With r2SCAN, we obtain for lateral In diffusion within the coincidence-lattice interface of Ir(111) on Ti-terminated TiN(111) (domain-matched at 16:13 surface unit cells, 13.9° twist, TiN carrying strains of 0.8% and 0.8%) (remark: this method missed its lab check; an idealized interface; metastable, as the host can rebuild around the defect) a segregation energy from its most stable site in bulk Ir (negative if bound) of -0.41 eV. Calculations on Hf grain-boundary diffusion in fcc Ir along the Σ5 (210)[001] symmetric tilt boundary with RPBE (remark: the same calculation in r2SCAN missed its lab check) yield a segregation energy from its most stable site in bulk Ir (negative if bound) of -0.81 eV. Calculations on interphase-boundary diffusion of Ag along coincidence-matched Ir(111)/O-terminated α-quartz SiO2(0001) (domain-matched at 13:4 surface unit cells, 13.9° twist, SiO2 carrying strains of -0.4% and -0.4%) with r2SCAN (remark: this method missed its lab check; an idealized interface) yield a segregation energy from its most stable site in bulk Ir (negative if bound) of -1.73 eV.